First-principles data

* ThZn2 (P6/mmm), (11-22) surface: r2SCAN+rVV10 work function Φ 3.52 eV